DFT results

Crystal, Space group, System, Method, Remark, Result
zinc-blende Ge0.5Si0.5, No. 216, "hydrogen substitutional on germanium (HGe), chemical potentials referenced to the elemental phases", hybrid DFT (HSE06), not checked against measurements, formation energy with Fermi level in mid gap 3.38 eV; most stable charge with Fermi level in mid gap -1 e; formation energy with Fermi level at valence band top (charge +1) 3.44 eV; formation energy with Fermi level at valence band top (charge 0) 3.53 eV; formation energy with Fermi level at valence band top (charge -1) 3.92 eV; formation energy with Fermi level at valence band top (charge -2) 4.76 eV
Al7BN8, No. 8, "phosphorus substitutional on boron (PB), atomically ordered alloy, each species in equilibrium with its pure elemental phase", rev-vdW-DF2 with HSE06 band edges, not checked against measurements, formation energy with Fermi level in mid gap 1.16 eV; most stable charge with Fermi level in mid gap 2 e
wurtzite GaN, No. 186, "yttrium substitutional on gallium (YGa), chemical potentials referenced to the elemental phases", rev-vdW-DF2 with HSE06 band edges, not checked against measurements, formation energy with Fermi level in mid gap -0.85 eV; most stable charge with Fermi level in mid gap 0.00 e
ferroelectric LiTaO3, No. 161, "molybdenum substitutional on tantalum (MoTa), chemical potentials referenced to the elemental phases", r2SCAN with HSE06 band edges, not checked against measurements, formation energy with Fermi level in mid gap 3.32 eV; most stable charge with Fermi level in mid gap 1 e
YAl3N4, No. 8, "interstitial sodium atom (Na_i), atomically ordered alloy, each species in equilibrium with its pure elemental phase", r2SCAN with HSE06 band edges, a lower state may be missing; not checked against measurements, formation energy with Fermi level in mid gap 0.84 eV; most stable charge with Fermi level in mid gap 1 e
ordered InAs0.25P0.75, No. 215, "sulfur substitutional on phosphorus (SP), atomically ordered alloy, each species in equilibrium with its pure elemental phase", hybrid DFT (HSE06), not checked against measurements, formation energy with Fermi level in mid gap -0.77 eV; most stable charge with Fermi level in mid gap 1 e; formation energy with Fermi level at valence band top (charge +1) -1.34 eV
β-Si3N4, No. 176, "interstitial phosphorus atom (P_i), chemical potentials referenced to the elemental phases", rev-vdW-DF2 with HSE06 band edges, a lower state may be missing; not checked against measurements, formation energy with Fermi level in mid gap 5.45 eV; most stable charge with Fermi level in mid gap 0.00 e
cubic CdS, No. 216, "silver substitutional on cadmium (AgCd), chemical potentials referenced to the elemental phases", r2SCAN with HSE06 band edges, not checked against measurements, formation energy with Fermi level in mid gap 2.14 eV; most stable charge with Fermi level in mid gap -1 e
rock-salt MgO, -, "yttrium substitutional on magnesium (YMg), chemical potentials referenced to the elemental phases", r2SCAN with HSE06 band edges, not checked against measurements, formation energy with Fermi level in mid gap -0.41 eV; most stable charge with Fermi level in mid gap 1 e
3C-SiC, -, "interstitial sodium atom (Na_i), chemical potentials referenced to the elemental phases", rev-vdW-DF2 with HSE06 band edges, a lower state may be missing; not checked against measurements, formation energy with Fermi level in mid gap 6.38 eV; most stable charge with Fermi level in mid gap 1 e
C, No. 227, "tin on a lattice site (SnC), chemical potentials referenced to the elemental phases", rev-vdW-DF2 with HSE06 band edges, not converged with the cell's size; not checked against measurements, formation energy with Fermi level in mid gap 13.91 eV; most stable charge with Fermi level in mid gap 0.00 e
WO3, No. 14, "interstitial fluorine atom (F_i), chemical potentials referenced to the elemental phases", rev-vdW-DF2 with HSE06 band edges, a lower state may be missing; the guest may have taken a host atom's site; not checked against measurements, formation energy with Fermi level in mid gap -0.59 eV; most stable charge with Fermi level in mid gap 3 e
α-Ge, -, "gallium on a lattice site (GaGe), chemical potentials referenced to the elemental phases", hybrid DFT (HSE06), an unsure finite-size correction; not checked against measurements, formation energy with Fermi level in mid gap -0.10 eV; most stable charge with Fermi level in mid gap -1 e; formation energy with Fermi level at valence band top (charge -1) 0.28 eV
CuAu-ordered GaAlAs2, P-4m2, "interstitial K, an ordered alloy, with the pure elements as reservoirs", rev-vdW-DF2 with HSE06 band edges, a lower state may be missing; not checked against measurements, formation energy with Fermi level in mid gap 2.44 eV; most stable charge with Fermi level in mid gap 1 e
anatase (TiO2), -, "barium substitutional on titanium (BaTi), chemical potentials referenced to the elemental phases", r2SCAN with HSE06 band edges, not converged with the cell's size; not checked against measurements, formation energy with Fermi level in mid gap 7.96 eV; most stable charge with Fermi level in mid gap 0.00 e
C-type La2O3, -, "interstitial hydrogen atom (H_i), chemical potentials referenced to the elemental phases", hybrid DFT (HSE06), a lower state may be missing; not checked against measurements, formation energy with Fermi level in mid gap -0.33 eV; most stable charge with Fermi level in mid gap 1 e; formation energy with Fermi level at valence band top (charge +1) -2.81 eV
2H-MoSe2, No. 194, "rhenium substitutional on molybdenum (ReMo), chemical potentials referenced to the elemental phases", r2SCAN+rVV10 with HSE06 band edges, not checked against measurements, formation energy with Fermi level in mid gap 1.50 eV; most stable charge with Fermi level in mid gap 1 e
ordered Hf0.5Zr0.5O2, No. 4, "yttrium substitutional on hafnium (YHf), atomically ordered alloy, each species in equilibrium with its pure elemental phase", hybrid DFT (HSE06), a hybrid suits this metal reservoir poorly; not checked against measurements, formation energy with Fermi level in mid gap 0.61 eV; most stable charge with Fermi level in mid gap -1 e; formation energy with Fermi level at valence band top (charge +1) 1.85 eV; formation energy with Fermi level at valence band top (charge -1) 3.48 eV
cubic Sc2O3, Ia-3, "Ge on Sc's site, on the 8a site with 6 O neighbours at a mean 2.12 Å, with the pure elements as reservoirs", hybrid DFT (HSE06), a hybrid suits this metal reservoir poorly; not checked against measurements, formation energy with Fermi level in mid gap 5.58 eV; most stable charge with Fermi level in mid gap 1 e; formation energy with Fermi level at valence band top (charge +1) 2.72 eV; formation energy with Fermi level at valence band top (charge -1) 11.13 eV
cubic BAs, No. 216, "interstitial phosphorus atom (P_i), chemical potentials referenced to the elemental phases", hybrid DFT (HSE06), a lower state may be missing; not converged with the cell's size; not checked against measurements, formation energy with Fermi level in mid gap 6.79 eV; most stable charge with Fermi level in mid gap -1 e; formation energy with Fermi level at valence band top (charge -1) 7.70 eV
B20 RuSi, -, "interstitial fluorine atom (F_i), chemical potentials referenced to the elemental phases", rev-vdW-DF2 with HSE06 band edges, an unsure finite-size correction; a lower state may be missing; not checked against measurements, formation energy with Fermi level in mid gap 1.68 eV; most stable charge with Fermi level in mid gap 1 e
ordered Ge0.25Si0.75, No. 115, "bismuth substitutional on germanium (BiGe), atomically ordered alloy, each species in equilibrium with its pure elemental phase", r2SCAN with HSE06 band edges, not checked against measurements, formation energy with Fermi level in mid gap 1.38 eV; most stable charge with Fermi level in mid gap 1 e
gamma-InSe, -, "interstitial hydrogen atom (H_i), chemical potentials referenced to the elemental phases", hybrid DFT (HSE06), a lower state may be missing; not checked against measurements, formation energy with Fermi level in mid gap 0.97 eV; most stable charge with Fermi level in mid gap 1 e; formation energy with Fermi level at valence band top (charge +1) 0.40 eV; formation energy with Fermi level at valence band top (charge -1) 2.03 eV
zinc-blende InSb, F-43m, "interstitial Ti, with the pure elements as reservoirs", r2SCAN+rVV10 with HSE06 band edges, an unsure finite-size correction; a lower state may be missing; not checked against measurements, formation energy with Fermi level in mid gap 0.93 eV; most stable charge with Fermi level in mid gap 2 e